{"formula": "gaseous W(CF3)Cl5", "case": "name: pentachloro(trifluoromethyl)tungsten", "xc": "binary-encounter-Bethe (BEB) theory on Hartree-Fock orbitals with an ωB97M-V threshold", "remark": "not checked against measurements; Hartree-Fock's electronic state may differ from DFT's", "total electron impact ionisation cross-section at 12 eV [Å²]": 0.164, "total electron impact ionisation cross-section at 15 eV [Å²]": 1.45, "total electron impact ionisation cross-section at 20 eV [Å²]": 5.74, "total electron impact ionisation cross-section at 30 eV [Å²]": 12.9, "total electron impact ionisation cross-section at 50 eV [Å²]": 19.5, "total electron impact ionisation cross-section at 70 eV [Å²]": 21.4}
{"formula": "first intermediate in the aqueous cleavage of the Ge-Cl bond of Ge(OH)3-Cl by water", "case": "3 further explicit waters, in pure water, associative path; at this point: adduct", "xc": "ωB97M-V/SMD//B3LYP-D4", "Ge-Cl Wiberg bond order (bond to the leaving group)": 0.60, "IAO net charge q(Ge) of the central atom [e]": 1.62, "partial charge on the leaving chlorine from intrinsic atomic orbital analysis [e]": -0.52}
{"formula": "non-crystalline In₂O₃", "case": "In atom (bonded to 5 O; to 6 O without the defect; 2.35 Å from the defect) at an O vacancy (charge 0; the missing O was bonded to 4 In; nearest metals In at 2.0 Å, In at 2.0 Å, In at 2.4 Å, In at 2.7 Å and In at 4.0 Å)", "xc": "LAK on r2SCAN geometries", "remark": "such values missed their lab check, which had only other elements; a learned potential made the glass; it may ionize in a larger cell; the sign means little, as η is near 1", "¹¹⁵In NQCC (C_Q) [MHz]": 224}
{"formula": "the reaction HCO* → CO* + H* on N/Ti-terminated TiN(100)", "xc": "optB88-vdW//rev-vdW-DF2", "remark": "not checked against measurements", "reaction energy at infinite separation of the adsorbed species [eV]": 0.20}
{"formula": "H-transfer step from adsorbed SiH₃ to the Mo(111) surface, SiH₃* → SiH₂* + H*", "xc": "r2SCAN+rVV10//rev-vdW-DF2", "remark": "the same calculation in rev-vdW-DF2 missed its lab check", "energy barrier for the surface reaction from the adsorbed initial state [eV]": 0.26}
{"formula": "InGaZnO₄ (amorphous, low density, 5.53 g/cm³)", "case": "O atom (bonded to 2 Ga and 1 Zn; 3.26 Å from the defect) at interstitial H (charge -1; as a hydroxyl; nearest metals Ga at 2.3 Å, Zn at 2.6 Å, In at 2.8 Å, In at 2.8 Å and Zn at 2.9 Å)", "xc": "HSE06 on r2SCAN geometries", "remark": "such values missed their lab check; a learned potential made the glass; it may ionize in a larger cell; metals trap two of the electrons, and in HSE06 such forms are almost never as stable as charge +1; includes a lasting rearrangement of the glass", "nuclear quadrupole coupling constant C_Q of ¹⁷O [MHz]": 5.62}
{"formula": "AlN (wurtzite), Y content 25% of cation sites", "case": "σ = 0, Al₃₆Y₁₂N₄₈ SQS (one configuration), homogeneous P reversal, wurtzite → h-BN-like → inverted wurtzite", "xc": "HSE06 on r2SCAN+rVV10 geometries", "remark": "not checked against measurements", "energy barrier for polarization reversal [meV per formula unit]": 226.5}
{"formula": "gas-phase dissociation ZnH(OSiMe3) → Zn(OSiMe3) + H", "xc": "ωB97M-V//ωB97X-D3(BJ)", "remark": "not checked against measurements", "BDE at 0 K [eV]": 3.53}
{"formula": "amorphous Si3N4 with 4.3 NH2 and 4.3 NH per nm²", "case": "reaction Mo(MeCp)(CO)2(NO) → Mo(MeCp)(CO)(NO)* + CO (Mo(MeCp)(CO)2(NO) = dicarbonyl(methylcyclopentadienyl)(nitrosyl)molybdenum) at a full inhibitor layer of acetylacetone (enol) (bound by Hacac + NH2* → C5H7O2* + NH3; 3.4 per nm²), 1.16 nm² cell, gas at 10 Pa", "xc": "transition-state theory on r2SCAN+rVV10", "remark": "not checked against measurements; from a constrained structure, not a true saddle; its edge-sharing tetrahedra may be unusually reactive; one patch of a glass that a learned potential made; the slab has a lower form; with estimated vibrations", "log10(A / s⁻¹) for the reaction from the adsorbed state at 250 °C": 12.4, "lg(k/s⁻¹) for the reaction starting from the adsorbed state, 250 °C": -33.4}
{"formula": "initially bare Al(110), after adsorbing 17.8 O per nm²", "case": "removal of one surface atom as AlO(g), 0.90 nm² cell", "xc": "rev-vdW-DF2//r2SCAN+rVV10", "remark": "not checked against measurements; a rebuilt layer, which a real surface needn't reach; an upper bound", "removal energy of the most easily removed site found, with surface species providing any ligands [eV]": 6.68}
{"formula": "the gas-phase ion-pair formation e⁻ + GeH2Cl2 → GeH2Cl⁺ + Cl⁻ + e⁻", "xc": "B2GP-PLYP-D3(BJ)//ωB97X-D3(BJ)", "remark": "not checked against measurements", "thermochemical threshold at 0 K [eV]": 8.48}
{"formula": "the aqueous cleavage of the Si-O bond of Si(OH)2F-OSi(OH)3 (a cluster model of SiO2) by HCl", "case": "3 further explicit waters, etchant at 1 mol/L, its parts already together, associative path", "xc": "B3LYP-D4/C-PCM", "remark": "this method missed its lab check", "free energy difference at 25 °C between the two points that fix the ωB97M-V barrier (upper minus lower) [kJ mol⁻¹]": 86.4}
{"formula": "wurtzite Al0.67Sc0.33N with Ga on 16.7% of the cation sites", "case": "(0001) film at -3% biaxial strain, one quasi-random Al24Sc16Ga8N48 cell, lowest unconstrained path found for polarization reversal in 48 formula units", "xc": "r2SCAN+rVV10", "V/N_cation at the transition state [Å³]": 23.28, "c/a ratio in the transition-state geometry": 1.685, "calculated E_gap (at the transition state) [eV]": 3.56}
{"formula": "unsupported 8-cation-layer (011) slab cleaved from ferroelectric o-Hf₀.₅Zr₀.₅O₂ (Pca21)", "case": "1 × (F⁻ adsorbate on the positive side, substitutional F at an O site on the negative side) per 37 Å² cell, Hf and Zr occupying alternate planes, polar along c", "xc": "r2SCAN+rVV10", "remark": "not checked against measurements", "separation of cation layers 7 and 8 (layer 1 at the face with positive polarization charge) [Å]": 1.608}
{"formula": "pyridine adsorbed on GaN(0001), with NH2 on three in four of the top Ga atoms and NH3 on the rest", "case": "molecular adsorption, coverage 0.95 nm⁻²", "xc": "r2SCAN+rVV10", "remark": "the slab has an unscreened polarization field", "adsorbate net charge from Bader analysis [e]": 0.00, "adsorption-induced vacuum level shift [eV]": -0.12}
{"formula": "a-InGaO (In:Ga = 1:1)", "case": "O atom (bonded to 3 Ga; 2.07 Å from the defect) at an O vacancy (charge +2; the missing O was bonded to 1 In and 2 Ga; nearest metals Ga at 1.8 Å, In at 2.3 Å, Ga at 2.7 Å, Ga at 2.8 Å and In at 3.2 Å)", "xc": "HSE06 on r2SCAN geometries", "remark": "such values missed their lab check; a learned potential made the glass; includes a lasting rearrangement of the glass", "nuclear quadrupole coupling constant C_Q of ¹⁷O [MHz]": 5.33}
{"formula": "[As(HPO₄)(OH)₄]⁻(aq)", "case": "trigonal bipyramidal, singlet, ligand bound by 1 phosphoryl O, protonated at phosphoryl O; ligand, in any protonation state: phosphate", "xc": "B3LYP-D4/C-PCM with 12 explicit outer waters", "mean length of the As–O bonds to the ligand's phosphoryl donors [Å]": 1.889, "mean As–OH bond distance [Å]": 1.768, "number of hydrogen bonds donated to outer-sphere water molecules": 4, "number of H-bonds accepted by the solute from the outer waters": 8}
{"formula": "amorphous Al₂O₃ with 7.2 OH per 100 Å² of surface", "case": "H2 adsorbed on a full inhibitor layer of methanesulfonic acid (bound by MeSO3H + OH* → CH3SO3* + H2O; 3.6 per nm²), 1.11 nm² supercell, gas pressure 10 Pa", "xc": "transition-state theory on r2SCAN+rVV10", "remark": "this method missed its lab check on layers' densities and losses; one patch of a glass that a learned potential made; the reference surface relaxed to a lower form; the slab has a lower form", "log10 θ_eq of the intact molecule at 250 °C, neglecting reactions": -7.9}
{"formula": "3R-molybdenum disulfide", "case": "Ge atom occupying a S lattice site, site 3a, first coordination shell 3 × Mo, average site–Mo distance 2.40 Å", "xc": "r2SCAN+rVV10 with HSE06 band edges", "(−/2−) defect level above the top of the valence band [eV]": 0.94, "(−/2−) defect level below the bottom of the conduction band [eV]": 0.48}
{"formula": "amorphous In-Ga-Zn oxide (In:Ga:Zn = 3:1:1)", "case": "Zn atom (bonded to 5 O; to 4 O without the defect; 2.73 Å from the defect) at interstitial H (charge +1; as a hydroxyl; nearest metals Zn at 2.5 Å, In at 2.7 Å, Zn at 2.7 Å, In at 2.8 Å and Zn at 2.8 Å)", "xc": "HSE06 on r2SCAN geometries", "remark": "such values missed their lab check; a learned potential made the glass", "⁶⁷Zn NMR quadrupolar coupling parameter C_Q [MHz]": 7.4}
{"formula": "ligand-transfer intermediate in the gas-phase reaction MoF₆ + AlH(CH₃)₂ → MoHF₅ + Al(CH₃)₂F", "case": "singlet state, old and new bonds both present", "xc": "ωB97X-D3(BJ)", "distance between the Mo and F atoms whose bond is broken in the reaction [Å]": 2.19, "Mayer bond order of the reaction's scissile Mo–F bond": 0.34, "distance between the Al and H atoms whose bond is broken in the reaction [Å]": 1.88, "Mayer bond order of the reaction's scissile Al–H bond": 0.19, "Mo-H internuclear distance for the bond formed in going from reactants to products [Å]": 1.73, "MBO(Mo–H) for the bond formed during the reaction": 0.74}
{"formula": "H₂PO₄⁻-mediated Si–N bond breaking in the Si(OH)₃-NH₂ cluster model of silicon nitride in water", "case": "3 additional explicit H₂O, etchant at 1 mol L⁻¹, associative reaction path", "xc": "ωB97M-V/SMD//B3LYP-D4", "remark": "this method missed its lab check", "relative Gibbs energy of the pre-reactive complex (25 °C, separated reactants as zero) [kJ mol⁻¹]": 11.6, "ΔG of TS1 for Si-O bond formation at 25 °C with respect to the separate reactants [kJ mol⁻¹]": 22.0, "Gibbs free energy change for forming the intermediate adduct from the separated reactants at 25 °C [kJ mol⁻¹]": -35.3, "Gibbs energy at 25 °C of the second transition state, where the silicon–nitrogen bond breaks, referenced to infinitely separated reactants [kJ mol⁻¹]": -8.6, "ΔG of the product complex vs. separated reactants (25 °C) [kJ mol⁻¹]": -49.7}
{"formula": "breaking of the Y-O bond in a cluster model of Y₂O₃, YF₂(H₂O)-OY(OH)₂(H₂O), by HF with H₃O⁺ participation in the aqueous phase", "case": "route starting with metal binding of the new group, in 1 M pre-associated etchant with 3 extra explicit solvent waters", "xc": "PBE0-D3(BJ)/SMD//B3LYP-D4", "remark": "this method missed its lab check; the metal has fewer neighbors than in many solids, so may react far more easily than its film; the metal may hold too few waters; ωB97M-V's barriers on metals are below measured ones; forms with a further bridge, which can be much lower, were left out", "largest free energy barrier at 25 °C measured from the reactants or any preceding minimum [kJ mol⁻¹]": 31.8, "log10 of the reaction rate per bond in 1/s from the Eyring equation at 25 °C with the preassociated etchant complex at 1 M": 7.2}
{"formula": "Heusler Cu₂ZrAl", "case": "r2SCAN lattice parameters and atomic positions", "xc": "HSE06 + Boltzmann transport with a constant relaxation time", "remark": "the same calculation in r2SCAN missed its lab check on Hall coefficients for a constant mean free path", "ordinary R_H (295 K, B → 0) [×10⁻¹⁰ m³/C]": -2.05}
{"formula": "As dangling bond with one As, one Ga and one In back-bond near the Al₂O₃/As-terminated In₀.₅Ga₀.₅As(001) interface", "case": "1.4 Å into the In0.5Ga0.5As from interface 2, the lower As-terminated (001) face of In0.5Ga0.5As against Al2O3, total charge 0, reaction: As• + NH3 → As-NH2 + H", "xc": "LC-ωPBE", "remark": "one path at one site in one model; the bonds that change differ from those named; the released atom ends up bonded, not free; not checked against measurements", "initial-state energy on the reaction path, measured from the bare neutral dangling bond and isolated NH₃ [eV]": -0.91, "saddle-point energy relative to the neutral dangling bond and NH₃ at infinite separation [eV]": 0.03}
{"formula": "non-crystalline In–Ga–Zn oxide with [In]:[Ga]:[Zn] = 3:1:2", "case": "Ga atom (bonded to 4 O; 2.03 Å from the defect) at an O vacancy (charge 0; the missing O was bonded to 1 In, 2 Ga and 1 Zn; nearest metals In at 1.7 Å, Ga at 2.0 Å, Zn at 2.1 Å, Ga at 2.2 Å and In at 3.7 Å)", "xc": "r2SCAN", "remark": "such values missed their lab check; a learned potential made the glass; it may ionize in a larger cell", "C_Q(⁷¹Ga) [MHz]": 25.4, "EFG asymmetry parameter η": 0.18}
{"formula": "CH₃C(CH₃)CHC(CH₃)CH₃_ads on ruthenium (101̄5)", "xc": "rev-vdW-DF2", "minimum adsorbate–surface C–Ru distance [Å]": 2.14, "length of the longest C-C bond within the adsorbed species [Å]": 1.52}
{"formula": "electron-induced dipolar dissociation of gaseous Si(O)H₂ into O⁻ and SiH₂⁺", "xc": "ωB97M-V//ωB97X-D3(BJ)", "remark": "not checked against measurements", "thermochemical threshold at 0 K [eV]": 13.77}
{"formula": "diamond cubic silicon", "sg": "Fd3̄m, #227", "case": "complex formed by Au at a substitutional site and a F interstitial defect, charge +1, Cs but nearly C3v symmetry, local vibrational mode: the only one found about its light atoms, mainly a stretch of Si-F", "xc": "r2SCAN", "remark": "further local modes may be missing", "proportion of the vibrational mode's kinetic energy localised on the fluorine of the defect": 0.62, "kinetic energy distribution (KED) fraction for one silicon atom 1.62 Å from the defect's fluorine": 0.38, "angle between ⟨111⟩ and the displacement of the defect F atom [°]": 0}
{"formula": "non-crystalline In–Ga–Zn oxide with [In]:[Ga]:[Zn] = 4:2:3", "case": "O atom (neighbours Ga at 1.87 Å (which has 4 O), In at 2.13 Å (4 O), In at 2.16 Å (5 O); 2.76 Å from the defect) at an O vacancy (charge 0; the missing O was bonded to 1 In, 1 Ga and 2 Zn; nearest metals Ga at 1.7 Å, Zn at 1.9 Å, Zn at 2.0 Å, In at 2.9 Å and Ga at 3.2 Å)", "xc": "r2SCAN", "remark": "such values missed their lab check; a learned potential made the glass; the sign means little, as η is near 1", "nuclear quadrupole coupling constant C_Q of ¹⁷O [MHz]": 4.48, "EFG asymmetry parameter η": 1}
{"formula": "adsorbed Cu monomer on C-modified Co(0001) (¼ ML C)", "xc": "transition-state theory on RPBE", "remark": "not checked against measurements; the added element's arrangement is assumed", "jump rate per path along the easiest diffusion direction at 25 °C [s⁻¹]": 3.6e+09, "jump rate per path along the easiest diffusion direction at 100 °C [s⁻¹]": 1.4e+10, "jump rate per path along the easiest diffusion direction at 250 °C [s⁻¹]": 6.3e+10}
{"formula": "missing nitrogen atom near the interface of Al₀.₂₅Ga₀.₇₅N coherently grown on GaN(0001)", "case": "depth 3.6 Å in GaN, interface 2 = N-polar (0001̄) GaN meeting Al₀.₂₅Ga₀.₇₅N, 4 Ga nearest neighbours", "xc": "TASK", "remark": "one site in one model; the same calculation in HSE06 missed its lab check", "thermodynamic charge transition level ε(+1/0) referenced to the GaN valence band maximum [eV]": 2.66, "thermodynamic charge transition level ε(0/-1) referenced to the GaN valence band maximum [eV]": 2.70}